optB88-vdW//r2SCAN+rVV10 run on β-Si3N4(0001) with surface group densities of 6.0 nm⁻² (OH) and 6.0 nm⁻² (NH), acetylacetone (enol) adsorbed, 1.50 nm² periodic slab model (remark: not checked against measurements; the slab has a lower form) finished: molecular adsorption energy (negative if bound) = -0.90 eV
optB88-vdW//r2SCAN+rVV10 run on methylated amorphous SiO2 as a model for SiOCH, with 2.8 Si–CH3 nm⁻² and 1.4 OH nm⁻², (cyclopentadienyl)trimethoxohafnium adsorbed, 1.45 nm² periodic slab model (remark: not checked against measurements; one patch of a glass that a learned potential made; the slab may have a lower form) finished: molecular adsorption energy (negative if bound) = -1.24 eV
optB88-vdW//r2SCAN+rVV10 run on bare (0001) face of ruthenium, butanethiol adsorbed, 1.01 nm² periodic slab model (remark: not checked against measurements) finished: molecular adsorption energy (negative if bound) = -1.71 eV
r2SCAN+rVV10 run on bare W(110), SiH2I2 adsorbed on a full inhibitor layer of (dimethylamino)trimethylsilane (bound by SiMe3(NMe2) → SiC5H14N* + ½ H2; 2.0 per nm²), 1.48 nm² cell (remark: not checked against measurements) finished: molecular adsorption energy (negative if bound) = -0.43 eV